DFT results

According to r²SCAN, Rh5Co4 (space group I4/mmm, no. 139) has an avg. Bader charge (Co) of 0.29 e and an avg. Bader charge (Rh) of -0.23 e.
According to r²SCAN+U, Mn2Ti3W(PO4)6 (space group R3) has a formation energy per atom of -2.64 eV/atom.
At the r²SCAN level, Fe4NdB4 (space group P4_2/n, no. 86) (remark: 4f moments left out) shows a log-log slope of magnetic moment versus volume of 2.39 and a hydrostatic bulk modulus of 159 GPa.
At the r²SCAN+rVV10 level, Mg2SCl2 (space group P-3m1) shows a valence-band hole effective mass within the ab plane of 0.93 m₀.
According to r²SCAN+rVV10, AuYBaSe3 (space group Pnma, no. 62) has an average volume per atom of 27.0 Å³ per atom.
According to r²SCAN, Sr3Au2Ga4 (space group C2/m) has a nearest-neighbour spacing d(Ga–Ga) of 2.55 angstrom, a shortest Au–Ga distance of 2.59 angstrom and a shortest Sr–Au distance of 3.33 angstrom.
According to r²SCAN+U, Np3CuTl2O12 (space group P-1, no. 2) has an average volume per atom of 17.8 Å³ per atom.
At the HSE06+SOC level, SnGaZnSb3 (space group Imm2, no. 44) shows an electron effective mass along the lightest direction of 0.038 m₀, an electron effective mass along the heaviest direction of 0.064 m₀, a conduction-band density-of-states effective mass of 0.036 m₀, an effective DOS N_c (T = 300 K) of 1.7e+17 per cm³, a m_h* of 0.17 m₀ and a smallest principal hole effective mass of 0.10 m₀.
At the r²SCAN level, Pt3ZrLa2Si4 (space group P-4m2, no. 115) shows an average imaginary part of the interband relative permittivity (800–2500 nm) of 25.
At the r²SCAN level, Cu3Ca2As4 (space group Ibam, no. 72) shows a real permittivity ε′ at 633 nm of 5.2 and an imaginary part of the relative permittivity at 633 nm of 16.
According to r²SCAN+U, MnLa4Si3O13 (space group P6_3, no. 173) has a net spin moment of 0.24 μB per atom.
According to r²SCAN+U, Ta2CrMg2O8 (space group P-1, no. 2) has an elastic constant C44 of 47.1 GPa, an elastic constant C55 of 63.4 GPa, an elastic constant C66 of 80.0 GPa, an elastic constant C14 of -6.9 GPa, an elastic constant C15 of 36.6 GPa and an elastic constant C16 of 14.6 GPa.
According to r²SCAN, Sc4GeN3 (space group P6_3/mmc, no. 194) has an avg. Bader charge (Sc) of 1.75 e, an avg. Bader charge (Ge) of -1.23 e and an avg. Bader charge (N) of -1.93 e.
At the r²SCAN level, Sc3Pt4In (space group R-3m) shows a volume-normalised absorption cross-section of a small spherical particle in water over 400–700 nm of 27 μm²/μm³ and a volume-normalised absorption cross-section of a small spherical particle in water over 700–1350 nm of 4.7 μm²/μm³.
According to r²SCAN, CuPrSb2 (space group P4/nmm, no. 129) has a formation energy per atom of -0.78 eV/atom.
At the r²SCAN level, Ag5Hf (space group C2/m, no. 12) shows a formation energy per atom of 0.07 eV/atom.
According to r²SCAN+U, MnCr3P6O24 (space group P1, no. 1) has an elastic constant C11 of 144 GPa, an elastic constant C12 of 17.8 GPa, an elastic constant C13 of 43.9 GPa, an elastic constant C22 of 137 GPa, an elastic constant C23 of 45.8 GPa and an elastic constant C33 of 101 GPa.
According to r²SCAN, Zn5CuSc2 (space group Cmcm, no. 63) has an imaginary part of the interband dielectric function at 3 eV of 9.7 and an imaginary part of the interband dielectric function at 5 eV of 8.1.
According to r²SCAN, Ga3Zn2Mg (space group Cmmm, no. 65) has a Zn 3d contribution to N(E_F) in states per eV per Zn atom of 0.011, a Ga 4s contribution to N(E_F) in states per eV per Ga atom of 0.10 and a Ga 4p contribution to N(E_F) in states per eV per Ga atom of 0.32.
At the r²SCAN level, MnCr2B2 (space group P4/mbm, no. 127) shows a formation energy per atom of -0.35 eV/atom.
At the r²SCAN level, Ga3RhHf4 (space group Pmm2, no. 25) shows a formation energy per atom of -0.64 eV/atom.
At the r²SCAN+rVV10 level, RhBa6As2I3 (space group C2/m, no. 12) shows an As 4p electron count per atom (filled states) of 5.0, an occupied As 4p band centre relative to the VBM of -0.34 eV, an I 5p electron count per atom (filled states) of 5.7 and an occupied I 5p band centre relative to the VBM of -3.40 eV.
According to r²SCAN, ReAg3Br2F6 (space group C2/m, no. 12) has an effective mass of holes in the a direction of 2.5 m₀ and a b-axis hole mass m_h,b of 3.0 m₀.
At the r²SCAN+U level, PuNa2KBr6 (space group R3, no. 146) shows an electric field gradient V_zz at K of 0.55 ×10²¹ V/m², a (V_xx − V_yy)/V_zz at the K site of 0.16, an abs(C_Q) for K of 0.806 MHz and a highest K NQR frequency of 0.405 MHz.